Compound, Symmetry, Method, Result
CoPdNi2, R3m, PET-OMat-S (machine-learned potential), elastic tensor component C44 71.58 GPa; Poisson's ratio (Voigt–Reuss–Hill average) 0.302; v_L (polycrystal) 5.516 km s⁻¹; transverse wave speed c_T in a polycrystalline solid 2.939 km s⁻¹; Debye temperature from elastic constants 425.6 K
tetragonal NbW₃C₄, P4/mmm, MACE-MPA-0 (machine-learned potential), elastic tensor component C44 0.71 GPa